compound  space group  case  method  remark  result
Ga3AlN2P2  R3m  (11-20) surface, 7.0 Å film  PET-OMAD-S (machine-learned potential)  -  surface formation energy 0.6 J/m²
Ti4Ir2Co  R-3m  neutral Ti vacancy (7-fold site), 28-atom cell, from the pure elements  DFT-r2SCAN  -  E_f 3.0 eV
IrSbP  P21/c  -  AK13  -  electron effective mass 1.77 mₑ
Y3SbO7  Cmcm  Sb-site As, 1 in 4  DFT-PBEsol  -  theoretical widest DOS gap near the Fermi level EF 2.998 eV; theoretical HOMO-LUMO energy gap ΔEHL 2.998 eV
Ba3Pt7Cu2  R-3m  neutral Ba vacancy (20-fold site), 36-atom cell, from the pure elements  DFT-r2SCAN  -  E_f 3.8 eV
Sr4Zn  Pm-3m  neutral Zn vacancy, 35-atom cell, Sr-rich  MACE-MPA-0 (machine-learned potential)  -  E_f 0.0 eV
CdAt2  P-3m1  sheet, 1 layer  r²SCAN+D3(BJ)  -  cleavage energy Ecl 0.2 J/m²
InAlO3  R3  neutral Al vacancy (site 1 of 2), 40-atom cell, from the pure elements  DFT (LDA)  doubtful: it includes the strain energy of another functional's geometry  E_f 13.3 eV
RuB  -  (10-10) film, about 12 Å thick, with Ga for the outermost B  DFT-r2SCAN  -  work function 4.2 eV
BaAg3Sb2  P-1  neutral interstitial N atom, 24-atom cell, from the pure elements  BEEF-vdW  doubtful: it includes the strain energy of another functional's geometry  E_f 1.3 eV
cubic SrFeO3  -  Fe-site Sc, 1 in 7  DFT-PBEsol  -  near-Fermi-level density of states (DOS, window half-width ≈ 0.4 eV) 0.238 states/eV per atom; DOS spin polarization near EF -32.83 %; M_tot per cell 19.48 μB; largest atomic spin magnetic moment 2.510 μB
MgAgSn  I4/mmm  (110) surface, 9.0 Å film  DFT-r2SCAN  -  work function 4.0 eV